First-principles data

wurtzite zinc oxide, O-site S neighboring O-site S, charge +1, spin 1/2, about Cs symmetry, nucleus: O with 4 Zn at 1.93 to 1.99 Å, 3.36 Å from the atom with the most spin, mean of 2 alike by HSE06 (remark: this charge is never the stable one) => isotropic ¹⁷O hyperfine coupling a -8.72 MHz, axial ¹⁷O hyperfine coupling b (A∥ = a + 2b) -6.64 MHz, quadrupole coupling eQVzz/h of ¹⁷O -0.62 MHz, field-gradient asymmetry η 0.67, net spin on the atom (in its Voronoi cell) 0.039 electrons, net s spin on the atom (in its PAW sphere) 0.001 electrons
(100)-oriented orthorhombic Hf$_{0.5}$Zr$_{0.5}$O$_2$ on amorphous SiO$_2$, O atom (bonded to 2 Si at 1.59 Å with an angle of 145°; 4.7 Å from the defect's centre; 5.8 Å into the amorphous SiO2 from the other interface) at an O vacancy (charge 0; 3.0 Å into the amorphous SiO2 from the interface) in a stack by r2SCAN ΔSCF on HSE06 geometries (remark: atoms' shifts narrowly missed their lab check; one small model of the interface; the alloy is an ordered stand-in) => core-level O 1s binding-energy shift (relative to the same atom without the defect) -0.06 eV
a free-standing (101) film of 8 cation layers cut from polar orthorhombic (Pca21) Hf0.5Zr0.5O2, polar axis c, Hf and Zr in alternate planes, 1×2 cell, with 3 × (OH⁻ added on the positive face and H⁺ added on the negative face) per 74 Å² cell by one-shot HSE06 on r2SCAN+rVV10 orbitals and geometries (remark: not checked against measurements; the bare film is only metastable; sensitive to the arrangement of H) => change in ionisation energy from the bare film (from the bulk band edge, mean of both faces) -0.66 eV
non-crystalline Ga-Zn oxide of metal composition Ga:Zn = 1:2, Zn atom (bonded to 4 O; 2.44 Å from the defect) at interstitial H (charge -1; as a hydroxyl; nearest metals Zn at 2.4 Å, Zn at 2.4 Å, Ga at 2.5 Å, Zn at 2.9 Å and Zn at 3.1 Å) by LAK on r2SCAN geometries (remark: such values missed their lab check; a learned potential made the glass; metals trap two of the electrons, and in HSE06 such forms are almost never as stable as charge +1; includes a lasting rearrangement of the glass) => quadrupole coupling C_Q of ⁶⁷Zn 38.8 MHz
zircon-type ZrSiO$_4$, Si-site Sb by HSE06 (remark: this charge state isn't settled) => distance from the Sb atom to its nearest neighbour, O (charge +1) 1.82 Å, displacement of the Sb atom from the lattice site (charge +1) 0.00 Å, distance from the Sb atom to its nearest neighbour, O (charge -1) 1.98 Å, displacement of the Sb atom from the lattice site (charge -1) 0.52 Å, distance from the Sb atom to its nearest neighbour, O (charge -3) 1.98 Å, displacement of the Sb atom from the lattice site (charge -3) 0.68 Å
OH-covered β-Ga$_2$O$_3$(010) (terminal hydroxyl density 5.8 nm⁻², bridging hydroxyl density 5.8 nm⁻²), Ga atom (in C2H6GaO3; bonded to O and C, and to 2 O of the surface) of the adsorbed product of the step O-GaMe2* + O3 → O-GaMe(OOOMe)* (earlier: GaMe3 binds at O-H and loses Me as CH4), at a coverage of 0.73/nm² by PBEsol ΔSCF on r2SCAN+rVV10 geometries (remark: its lab check passed, but had no case like this; the product may have lower forms) => core-level Ga 2p3/2 binding-energy shift (relative to the substrate's own line) 0.50 eV
interstitial H near the HfO$_2$/InP(001) interface, the InP being In-terminated, 0.5 Å into the amorphous HfO2 from interface 2, the lower cation-terminated (001) face of InP against HfO2, bonded to 1 H at charge +1, bonded to 1 Hf + 1 In at charge -1 by HISS (remark: one site in one model; one charge is only metastable; the defect moves or rebonds away from this site; a charge may be bound only by the small cell; the same calculation in HSE06 missed its lab check) => transition level above valence band of InP (+1/0) 2.18 eV
shorted metal-ferroelectric-metal structure of Pca2_1 HfO$_2$(001) with W(110) as top and bottom electrodes, 8 cation planes thick, bcc W strained to fit the film, abrupt single-domain model, polarization counted from cubic fluorite, with 1/2 H added for each outermost cation at its top interface, polarized toward the top interface by r2SCAN+rVV10 (remark: not checked against measurements) => out-of-plane electric field in the film (negative if it opposes the polarization) 1.9 MV/cm
bilayer of GaSe-type GaInS2 (S-Ga-In-S from the bottom) in AbbA CaaC stacking, stacking written from the bottom layer up, anion sites capitalized by HSE06-D3(BJ) on r2SCAN+rVV10 geometries (remark: not checked against measurements) => electrostatic potential step (vacuum above minus below) -836.7 mV
the reaction CoH(PF3)4* → Co(PF3)4* + H* on Si-terminated CoSi2(111) precovered with 4.7 I per nm², 1.49 nm² cell by harmonic transition-state theory on rev-vdW-DF2 (remark: this method missed its lab check on clean surfaces' barriers; may be too fast, as any rise to the separated fragments isn't counted) => log10 of the forward rate constant in s⁻¹ (200 °C) 5.3, log10 of the forward rate constant in s⁻¹ (300 °C) 6.5, log10 of the forward rate constant in s⁻¹ (400 °C) 7.4, log10 of the reaction probability per collision from the gas (300 °C, if the layer doesn't block it) -7.4
180-degree domain wall lying in (100) in ferroelectric Pca21 HfO$_2$, with the tetragonal pattern kept and the polar layers shifted by half a cell by PBEsol (remark: not checked against measurements; the functionals may have ended in unlike forms of the wall) => wall energy 437.1 mJ/m²
non-crystalline Ga-Zn oxide of metal composition Ga:Zn = 5:1, metal with a share of the trapped electrons at interstitial H (charge -1; with two electrons trapped on metals) by LAK ΔSCF on r2SCAN geometries (remark: not checked against measurements; a learned potential made the glass; some sites may ionize in a larger cell; some sites aren't minima in HSE06; most sites include a lasting rearrangement of the glass) => scatter (1σ) of the core-level Ga 2p binding-energy shift (over 57 sites where that is Ga) 0.30 eV
aqueous [Sn(C2H4NO2)(OH)5]²⁻, octahedral, singlet, ligand bound by 1 amine N; ligand, in any protonation state: glycinate by B3LYP-D4/C-PCM with no outer waters => O-H bond length of the most positive H 0.969 Å, zero-point energy 350.4 kJ/mol, coordination number of Sn 6
SiC (space group F-43m), under a constant hydrostatic pressure of 8 GPa, in tension along [100], other stresses relaxed, stress and strain counted from the hydrostatic state by PBEsol => true tensile stress (at 30% tensile strain) 101.2 GPa, true tensile stress (at 32.5% tensile strain) 102.9 GPa, true tensile stress (at 35% tensile strain) 102.0 GPa, true tensile stress (at 37.5% tensile strain) 99.3 GPa
non-crystalline InGaZnO$_4$, one Ar atom, at one cell's bottleneck, in a ring of 1 Ga, 2 In, 2 Zn and 5 O atoms, centred 1.79 Å from the nearest atom of the undisturbed glass, closest contact Ar to In 2.54 Å by rev-vdW-DF2 on r2SCAN+rVV10 geometries (remark: not checked against measurements; a learned potential made the glass; bonds of the glass change; one of the path's saddles is unconfirmed, so the barrier may be too low; a lower path may be missing) => barrier to permeation (highest point of the easiest path through the glass, relative to the free gas) 4.26 eV, barrier to diffusion (highest point of the easiest path through the glass, relative to the lowest site) 2.75 eV
the reaction H2O* → OH* + H* on Ir(211) precovered with 1.6 (MeCp) per nm², 1.82 nm² cell by r2SCAN+rVV10//rev-vdW-DF2 (remark: the same calculation in rev-vdW-DF2 missed its lab check on clean surfaces' barriers) => activation barrier from the adsorbed reactant 0.60 eV, reverse activation barrier from the separately adsorbed products 1.47 eV
anatase cell of 16 TiO$_2$ units with 1 Lu and 1 Ta occupying Ti positions, minimum-energy configuration among those sampled, fully optimized, Pm symmetry, axes as in undistorted anatase, ordered a ≤ b by LDA (remark: the same calculation in r2SCAN+rVV10 missed its lab check) => soft-mode frequency along a 28 cm-1, soft-mode frequency along b 99 cm-1, soft-mode frequency along c 314 cm-1, soft-mode share of the ionic permittivity along a 0.62, soft-mode share of the ionic permittivity along b 0.16, soft-mode share of the ionic permittivity along c 0.16
A-type lanthanum oxide, La-site Sr neighboring O-site N, charge +3, at a 4-fold site of O, C1 but nearly Cs symmetry, atom: the defect's N, with 2 O, 1 Sr and 3 La as neighbours by r2SCAN => on-site force constant (stiffest axis, with all other atoms held) 38.4 eV/Å², on-site force constant (middle axis, with all other atoms held) 26.2 eV/Å², on-site force constant (softest axis, with all other atoms held) 2.79 eV/Å²
non-crystalline In–Ga–Zn oxide with [In]:[Ga]:[Zn] = 1:3:6, O atom (neighbours Ga at 1.94 Å (which has 4 O), Zn at 2.00 Å (4 O), Zn at 2.05 Å (3 O), Zn at 2.10 Å (3 O); 2.64 Å from the defect) at interstitial H (charge -1; as H on metal; nearest metals Zn at 1.6 Å, Zn at 1.7 Å, Zn at 2.9 Å, Zn at 3.1 Å and Zn at 3.2 Å) by LAK on r2SCAN geometries (remark: such values missed their lab check; a learned potential made the glass; usually not the lowest form at this charge; includes a lasting rearrangement of the glass; the sign means little, as η is near 1) => quadrupole coupling C_Q of ¹⁷O -2.24 MHz, field-gradient asymmetry η 0.93
polar orthorhombic (Pca21) Hf0.5Zr0.5O2 with Be on 3.12% of the cation sites and compensating vacancies on 1.56% of the O sites, (111) film at 0% biaxial strain, one quasi-random Zr16Hf15BeO63 cell, uniform polarization reversal with oxygen crossing the cation planes, through Pbcm by r2SCAN+rVV10 => mean travel of the anions relative to the cations 0.779 Å, effective charge of an anion over its travel -1.95 e
zinc and silicon co-doped GaN, hexagonal BN-like polymorph with planarity enforced, 8.33% and 8.33% of cation sites respectively, Ga$_{40}$Zn$_4$Si$_4$N$_{48}$ SQS supercell, one configuration, coherent with wurtzite (0001) at +2% biaxial strain by LDA (remark: not checked against measurements) => lattice constant a 3.201 Å, lattice constant c 4.776 Å
initially clean ZrN(100) after adsorption of 2.4 S atoms per nm², reaction H2S(g) → S(surface) + H2(g), 0.84 nm² surface cell by RPBE//r2SCAN+rVV10 (remark: not checked against measurements) => mean reaction energy (from zero up to this coverage) -1.06 eV
hydrogen-passivated Si(100)-2×1 surface with one H bonded to each dimer Si atom, reaction Si-H* + AlCl3 → Si-Cl* + AlHCl2 (ligand's swap with surface hydrogen), 1.18 nm² supercell by r2SCAN+rVV10 (remark: so low a frequency is only rough) => lower bound on the transition state's imaginary frequency 129 cm-1
(101) face of α-cristobalite (SiO$_2$) bearing 4.9 single silanols (≡Si–OH) per square nanometre, reaction Si-O-H* + SiCl4 → Si-O-SiCl3* + HCl (next cycle's ligand exchange; following O-H* + SiCl4 → O-SiCl3* + HCl and then O-SiCl3* + H2O → O-SiCl2(OH)* + HCl and then O-SiCl2(OH)* + H2O → O-SiCl(OH)2* + HCl and then O-SiCl(OH)2* + H2O → O-Si(OH)3* + HCl; the grafted Si is bonded to one O of the surface), 1.63 nm² supercell by rev-vdW-DF2//r2SCAN+rVV10 (remark: not checked against measurements) => adsorption energy before reaction (negative if bound) -0.42 eV, reaction energy (from the separated reactants to the separated products) -0.14 eV, reaction energy (from the separated reactants to the separated products, at the best site found) -0.53 eV, reaction energy (from the separated reactants to the adsorbed products, before desorption) -0.52 eV, desorption energy of the gaseous product 0.38 eV
gaseous HfCl3(hmds), name: (bis(trimethylsilyl)amido)trichlorohafnium by binary-encounter-Bethe (BEB) theory on Hartree-Fock orbitals with an ωB97M-V threshold (remark: not checked against measurements) => total electron-impact ionization cross section at 70 eV 36.4 Å², total electron-impact ionization cross section at 100 eV 35.3 Å², total electron-impact ionization cross section at 200 eV 27.8 Å², total electron-impact ionization cross section at 500 eV 16.1 Å², total electron-impact ionization cross section at 1000 eV 9.72 Å²
non-crystalline In–Ga–Zn oxide with [In]:[Ga]:[Zn] = 1:3:2, O atom (bonded to 1 In, 2 Ga and 1 Zn at 1.85 to 2.42 Å), defect-free, melt-quenched sample 8 by r2SCAN with semicore states (remark: such values missed their lab check; a learned potential made the glass) => quadrupole coupling C_Q of ¹⁷O 2.97 MHz
ordered In$_{0.25}$Al$_{0.75}$As (space group P$\bar{4}$3m), Al-site Pd, alloy with an ordered atomic arrangement by r2SCAN with HSE06 band edges (remark: less sure for a partly filled d or f shell; may be too deep) => transition level above valence band (+1/0) 0.51 eV, transition level below conduction band (+1/0) 1.64 eV, transition level above valence band (0/-1) 0.92 eV, transition level below conduction band (0/-1) 1.23 eV
surface decomposition of AlH$_2$(CH$_3$)* to AlH(CH$_3$)* + H* on the Al termination of NiAl(100) by harmonic transition-state theory on r2SCAN+rVV10//rev-vdW-DF2 (remark: the same calculation in rev-vdW-DF2 missed its lab check on barriers) => log10 of the forward rate constant in s⁻¹ (200 °C) 8.6, log10 of the forward rate constant in s⁻¹ (300 °C) 9.4, log10 of the forward rate constant in s⁻¹ (400 °C) 10.0, log10 of the backward rate constant in s⁻¹ (300 °C, per site at unit coverages) 8.1, log10 of the reaction probability per collision from the gas (300 °C) 0.0
non-crystalline Ga-Zn oxide of metal composition Ga:Zn = 1:1, O atom (bonded to 4 Zn at 1.90 to 1.99 Å), defect-free, melt-quenched sample 6 by LAK on r2SCAN geometries (remark: such values missed their lab check; a learned potential made the glass) => quadrupole coupling C_Q of ¹⁷O -2.32 MHz
reaction Mo(N(CH3)2)4* → Mo(CH3NCH2)(N(CH3)2)3* + H* on Mo(321) precovered with 3.0 N(CH3)2 per nm², surface cell area 1.67 nm² by harmonic transition-state theory on optB88-vdW//rev-vdW-DF2 (remark: the same calculation in rev-vdW-DF2 missed its lab check on clean surfaces' barriers; may be too fast, as any rise to the separated fragments isn't counted) => log10 of the forward rate constant in s⁻¹ (200 °C) 8.3, log10 of the forward rate constant in s⁻¹ (300 °C) 9.0, log10 of the forward rate constant in s⁻¹ (400 °C) 9.6, log10 of the reaction probability per collision from the gas (300 °C, if the layer doesn't block it) 0.0
Y,H-codoped polar orthorhombic Hf$_{0.5}$Zr$_{0.5}$O$_2$ (Pca2₁) with Y on 6.25% of cation sites and H on 3.12% of anion sites, zero stress, single Hf$_{15}$Zr$_{15}$Y$_2$O$_{62}$H$_2$ SQS, lowest-energy unconstrained switching path found, 32 f.u. reversed by LDA (remark: not checked against measurements) => switching barrier 44.9 meV per formula unit
beta-silicon nitride, Si-site Ge neighboring Si-site Ge, charge -2, atom: N with 1 Si at 1.68 Å and 2 Ge at 1.78 to 1.97 Å, 1.8 Å from the defect by r2SCAN ΔSCF (remark: such values missed their lab check) => core-level N 1s binding-energy shift (relative to the same site in the perfect crystal) -1.99 eV, core-level N 1s binding-energy shift (relative to the mean over N's sites in the perfect crystal) -1.89 eV, initial-state part of the N 1s shift (relative to the same site in the perfect crystal) -1.49 eV, final-state (screening) part of the N 1s shift (relative to the same site in the perfect crystal) -0.50 eV